Calculated properties

Compound & Space group & System & Functional & Energy of cleavage [J m⁻²] \\
\hline
SiSbSe$_3$ & R$\bar{3}$ & two-dimensional structure, 2 layers & r2SCAN+D3(BJ) & 0.30 \\